1. tetragonal dititanium nitride (Ti2N) (space group P42/mnm, tetragonal), interstitial sulfur (S_{i}) diffusion, at rest S takes a site of N and pushes that atom out, in the slowest direction, within the (001) plane: r²SCAN + harmonic transition-state theory (remark: not checked against measurements; the lowest interstitial has a host atom off its site, which may take a high barrier to reach; in the undisturbed crystal it would dissolve less, bind to vacancies more strongly and perhaps move faster; one saddle of the network is mostly a move of host atoms, with an assumed prefactor; reaching this path from the most stable site may cost more) log10 of the diffusion coefficient in m²/s at 100 °C -45.3, log10 of the diffusion coefficient in m²/s at 400 °C -28.2, log10 of the diffusion coefficient in m²/s at 800 °C -20.2, diffusion E_a (local Arrhenius slope, 400 °C) 2.84 eV, log10 of the diffusion pre-exponential factor D_0 (m²/s) at 400 °C -6.9
2. cubic aluminum (Al) (space group Fm-3m, cubic), interstitial argon (Ar_{i}) diffusion, at rest Ar takes a site of Al and pushes that atom out: PBEsol + harmonic transition-state theory on rescaled r²SCAN geometries and vibrations (remark: not checked against measurements; the small cell strains the interstitial, raising its energy; the small cell strains the saddle, raising its energy; most of the impurity would be trapped at vacancies, so a measured diffusivity would be lower; reaching this path from the most stable site may cost more) log10 of the diffusion coefficient in m²/s at 100 °C -15.8, log10 of the diffusion coefficient in m²/s at 400 °C -11.9, log10 of the diffusion coefficient in m²/s at 800 °C -10.1, diffusion E_a (local Arrhenius slope, 400 °C) 0.65 eV, log10 of the diffusion pre-exponential factor D_0 (m²/s) at 400 °C -7.0
3. cubic rhodium aluminide (RhAl) (space group Pm-3m, cubic), interstitial sulfur (S_{i}) diffusion: PBEsol + harmonic transition-state theory on rescaled r²SCAN geometries and vibrations (remark: not checked against measurements; the small cell strains the interstitial, raising its energy; the small cell strains the saddle, raising its energy; most of the impurity would be trapped at vacancies, so a measured diffusivity would be lower) log10 of the diffusion coefficient in m²/s at 100 °C -15.2, log10 of the diffusion coefficient in m²/s at 400 °C -11.5, log10 of the diffusion coefficient in m²/s at 800 °C -9.8, diffusion E_a (local Arrhenius slope, 400 °C) 0.61 eV, log10 of the diffusion pre-exponential factor D_0 (m²/s) at 400 °C -6.9
4. orthorhombic nickel monosilicide (NiSi) (space group Pnma, orthorhombic), interstitial iodine (I_{i}) diffusion, at rest I takes a site of Si and pushes that atom out, in the slowest direction, along [001]: PBEsol + harmonic transition-state theory on rescaled r²SCAN geometries and vibrations (remark: not checked against measurements; the lowest interstitial has a host atom off its site, which may take a high barrier to reach; the small cell strains the interstitial, raising its energy; the small cell strains the saddle, raising its energy; one saddle of the network is mostly a move of host atoms, with an assumed prefactor; most of the impurity would be trapped at vacancies, so a measured diffusivity would be lower) log10 of the diffusion coefficient in m²/s at 100 °C -38.0, log10 of the diffusion coefficient in m²/s at 400 °C -24.0, log10 of the diffusion coefficient in m²/s at 800 °C -17.6, diffusion E_a (local Arrhenius slope, 400 °C) 2.31 eV, log10 of the diffusion pre-exponential factor D_0 (m²/s) at 400 °C -6.7